ordered ScP0.8Sb0.2 (space group R-3m), keeping the Y5P4Sb lattice by vdW-DF2 => DOS near E_F (about ±0.2 eV) 0.228 states/eV per atom